Calculated properties

| formula | case | method | effective coordination number of O | mean bond length of O [Å] |
|---|---|---|---|---|
| polar orthorhombic (Pca21) Hf0.75Zr0.25O2 with Gd on 12.5% of the cation sites and compensating vacancies on 3.12% of the O sites | stress-free, one quasi-random Hf21Zr7Gd4O62 cell | r²SCAN+rVV10 | 3.3 | 2.142 |
| HfO₂ in the antipolar Pbca structure, dual-substituted on the cation sublattice with 3.12% Si and 3.12% Ce | stress-free, one quasi-random Hf30SiCeO64 cell | r²SCAN+rVV10 | 3.3 | 2.113 |